r²SCAN on HSE06 geometries gives a Sr-site vacancy in antiferrodistortive TiSrO3 (charge -1, spin 1/2, about C1 symmetry, nucleus: Ti with 6 O at 1.85 to 2.08 Å, 2.08 Å from the atom with the most spin, mean of 2 alike) (remark: this charge is never the stable one; some of the distortion may be the host's own; in a test radical the isotropic part was over 25% off the all-electron value) a ⁴⁷Ti Fermi contact term a_iso of 4.34 MHz and an axial component of the ⁴⁷Ti hyperfine tensor, (A∥ − a_iso)/2 of -0.18 MHz.
PBE0-D3(BJ) on r²SCAN+rVV10 geometries gives one triplet O2 molecule in Si28B6P4O75 glass (a borophosphosilicate with Si, B and P in the atomic proportions 14:3:2) (at one cell's lowest site, centred 2.84 Å from the nearest atom of the undisturbed glass, closest contact O to O 2.89 Å) (remark: not checked against measurements; the glass is a bond-switching model; the search can miss sites where the gas takes an electron or reacts) a dissolution energy (referenced to the free gas, negative if favorable) of -0.17 eV.
r2SCAN meta-GGA predicts that an O atom (bonded to 2 In and 1 Ga at 1.82 to 2.30 Å) in non-crystalline In–Ga–Zn oxide with [In]:[Ga]:[Zn] = 4:1:1 (defect-free, quenched sample 3) (remark: such values missed their lab check; a learned potential made the glass) has a ¹⁷O quadrupolar coupling constant C_Q of 4.56 MHz and an EFG tensor asymmetry of 0.82.
HSE06 hybrid DFT predicts that an adatom of Pt on free-standing monolayer arsenene (buckled honeycomb) has a favored charge state with the Fermi energy at the gap centre of 0.00 e, a most positive stable charge state of 0.00 e and a q_min (stable charge states) of -1 e.
rev-vdW-DF2 gives the reaction CHC* → C2* + H* on Al/Ni-terminated NiAl(110) (remark: this method missed its lab check) an activation barrier relative to the adsorbed reactant of 1.29 eV.
r²SCAN on HSE06 geometries predicts that O-site N in monoclinic ZrO2 (space group #14) (charge 0, spin 1/2, on the O site with 3 Zr at a mean 2.09 Å, about C1 symmetry, nucleus: Zr with 6 O at 2.07 to 2.28 Å and 1 N at 2.12 Å, 2.12 Å from the atom with the most spin) (remark: this charge is never the stable one; the isotropic part is numerically unsure by about 3 MHz; the isotropic part lacks core polarization; in a test radical the isotropic part was over 25% off the all-electron value) has a ⁹¹Zr isotropic hyperfine coupling constant of 14.0 MHz.
TASK predicts that oxygen vacancy (V_O) close to the interface between amorphous Al2O3 and amorphous InGaZn4O7 (2.2 Å into the amorphous InGaZn4O7 from interface 1) (remark: one site in one model; the glass itself may hold the carrier; a lower structure may be missing; the same calculation in HSE06 missed its lab check) has a defect level (+2/0) above E_V of a-InGaZn4O7 of 0.90 eV.
transition-state theory on rev-vdW-DF2//r²SCAN+rVV10 predicts that the reaction Mo(MeCp)(CO)2(NO) → O* + C8H7MoNO2* (Mo(MeCp)(CO)2(NO) = dicarbonyl(methylcyclopentadienyl)(nitrosyl)molybdenum) on clean cobalt (0001) surface (0.84 nm² cell, gas at 10 Pa) (remark: this method missed its lab check on sticking probabilities; other bonds change too; with estimated vibrations) has a log10 of the net turnover frequency in s⁻¹ at 150 °C, neglecting competing reactions of 4.2, a log10 of the net turnover frequency in s⁻¹ at 250 °C, neglecting competing reactions of 4.2, a log10 of the net turnover frequency in s⁻¹ at 350 °C, neglecting competing reactions of 4.1 and a log10 of the net turnover frequency in s⁻¹ at 450 °C, neglecting competing reactions of 4.1.
r²SCAN+rVV10 gives the band of the umbrella of CH3 bonded to C (3 modes per cell) at the reacting site after the step Si-H* + Hf(NEtMe)4 → Si-Hf(NEtMe)3* + HNEtMe on (2×1)-reconstructed Si(100) surface with each dimer atom capped by a single H (1.2 nm² cell) (remark: the product may have lower forms) an assigned motion's contribution to the vibrational band of 73 %.
PBE0-D3(BJ) predicts that gaseous GaF3 has a total dipole moment of 0.01 D, an orbital energy of the HOMO of -11.87 eV, a theoretical ΔE_HOMO-LUMO of 9.35 eV, an E_ZPE of 16.5 kJ mol⁻¹, a standard-state entropy at 298 K of 292 J/(mol K) and a harmonic frequency of the mode with the highest IR intensity of 757 cm^-1.
transition-state theory on optB88-vdW//r²SCAN+rVV10 predicts that the reaction O-H* + Hf(NO3)4 → O-Hf(NO3)3* + HNO3 on amorphous Ta2O5 with 4.7 OH per nm² (1.27 nm² cell, gas at 10 Pa) (remark: r2SCAN+rVV10 missed its lab check on sticking probabilities; one patch of a glass that a learned potential made; the saddle may be that of another motion; the slab has a lower form) has a log10 of the net turnover frequency in s⁻¹ at 150 °C, neglecting competing reactions of -0.9, a log10 of the net turnover frequency in s⁻¹ at 250 °C, neglecting competing reactions of 1.9, a log10 of the net turnover frequency in s⁻¹ at 350 °C, neglecting competing reactions of 3.6 and a log10 of the net turnover frequency in s⁻¹ at 450 °C, neglecting competing reactions of 3.9.
HSE06 hybrid DFT gives a F interstitial defect in bixbyite In2O3 (in its lowest form at each charge) (remark: the supercell may bias an open shell's anisotropy; not checked against measurements) a lowest principal elastic dipole moment at charge 0 (positive sign: defect expands the lattice) of 4.8 eV, an intermediate eigenvalue of the elastic dipole tensor in charge state 0 (positive for lattice expansion) of 9.3 eV and a largest principal value of the elastic dipole tensor in charge state 0 (positive for lattice expansion) of 12.6 eV.
r²SCAN-D4/SMD//B3LYP-D4 with 12 explicit outer waters predicts that the acid ionization [NbO(C6H5O2)(OH)2(H2O)](aq) ⇌ H⁺(aq) + [NbO(C6H4O2)(OH)2(H2O)]⁻(aq) (ligand, in any protonation state: catecholate) (remark: the same calculation in ωB97M-V/SMD missed its lab check; the method's mean absolute error on like measurements is 2.6 log units) has a pKa (25 °C) of 1.3.
CCSD(T)//ωB97X-D3(BJ) gives dissociative electron attachment to gas-phase ReI3 yielding ReI2⁻ + I (remark: not checked against measurements) a thermochemical threshold E_th(0 K) of -0.35 eV.
rev-vdW-DF2 predicts that the reaction Ni(Cp)* → Ni* + (Cp)* on Ni-terminated δ-Ni2Si(100) (axes b < a < c) (remark: this method missed its lab check; the saddle has no imaginary mode on a rigid slab) has an activation barrier relative to the adsorbed reactant of 0.60 eV.
r²SCAN+rVV10 gives the reaction Mo(cht)(CO)3 → Mo(cht)(CO)2* + CO (Mo(cht)(CO)3 = tricarbonyl(cycloheptatriene)molybdenum) at a full inhibitor layer of acetylacetone (enol) (bound by Hacac + NH2* → C5H7O2* + NH3; 3.4 per nm²), less one molecule per cell, on amorphous Si3N4 with 4.3 NH2 and 4.3 NH per nm² (1.16 nm² cell) (remark: not checked against measurements; from a constrained structure, not a true saddle; its edge-sharing tetrahedra may be unusually reactive; one patch of a glass that a learned potential made; the slab has a lower form) a transition-state energy relative to the separated reactants of 2.25 eV, an activation energy E_a referenced to the adsorbed state of 3.05 eV and a TS energy on the inhibited surface relative to that on the uninhibited surface, each at its best site of 1.68 eV.